Computed values

SrTaNO$_2$ (010) [Pmc2$_1$], 5.7 Å thick; DFT (r2SCAN); EA: 0.69 eV
β-germanium nitride (0001), 6.2 Å thick; DFT (r2SCAN); EA: 4.88 eV